{"formula": "trigonal Cs2CeBr6", "sg": "P-3m1, trigonal", "case": "using the Cs2CeCl6 cell parameters", "xc": "HSE06 hybrid DFT", "computed band gap [eV]": 2.70}
{"formula": "tetragonal FeAlGe", "sg": "I4mm, tetragonal", "xc": "r2SCAN meta-GGA", "computed band gap [eV]": 0.00}
{"formula": "rhombohedral Y6UO12", "sg": "R-3, rhombohedral", "xc": "TASK", "computed band gap [eV]": 2.40}
{"formula": "tetragonal Ta2Ag9Ni", "sg": "I4/mmm, tetragonal", "case": "I4/mmm-ordered, unlike-pair fraction 67%", "xc": "r2SCAN meta-GGA", "computed band gap [eV]": 0.00}
{"formula": "tetragonal Ba2TiNbO6", "sg": "P4/mmm, tetragonal", "xc": "N12", "computed band gap [eV]": 0.00}
{"formula": "Sc4CGa2", "sg": "I4/mmm", "xc": "HSE06 hybrid DFT", "computed band gap [eV]": 0.00}
{"formula": "monoclinic PbSnMgSe3", "sg": "P2_1/m, monoclinic", "xc": "optB86b-vdW", "computed band gap [eV]": 1.01}
{"formula": "orthorhombic Mg6Zn4CdSi", "sg": "Cmmm, orthorhombic", "xc": "HSE06 hybrid DFT", "computed band gap [eV]": 0.00}
{"formula": "tetragonal Pb2RuTaO6", "sg": "P4/mmm, tetragonal", "xc": "optB88-vdW", "computed band gap [eV]": 0.00}
{"formula": "tetragonal MgTlAlTe4", "sg": "I-4, tetragonal", "xc": "PBE0", "computed band gap [eV]": 1.84}
{"formula": "Fr2AsOF5", "sg": "I4mm", "case": "at 3 GPa", "xc": "B3LYP", "computed band gap [eV]": 5.37}
{"formula": "C19Cr2Fe3O19Sb2", "sg": "P-1", "case": "-1% uniaxial strain along [010]", "xc": "Hartree-Fock", "computed band gap [eV]": 7.76}